Calculated properties

* one nitrogen atom incorporated in gamma-phase TiAl at the aluminum lattice site 5.5 Å below the (110) surface terminated by aluminum, hkl relative to the 4-atom cell axes, relaxed N position is off-site: rev-vdW-DF2 (remark: this method missed its lab check on pure metals) substitutional incorporation energy (N source: gaseous NH3 minus 3/2 H2, Al sink: crystalline Al) 0.68 eV
* TiN (space group Fm-3m, no. 225), substitutional O on the N site at the coherent (111) twin boundary with the mirror plane on the cation layer: r2SCAN meta-GGA Bader charge of O at the site nearest the fault plane -1.44 e, nearest-neighbor distance of O on the site nearest the fault plane 2.172 Å, Bader charge on O in the bulk-like region far from the fault -1.46 e, shortest bond length of O in the bulk-like region away from the fault 2.207 Å, ΔV_rel at a site remote from the fault plane 0.8 Å3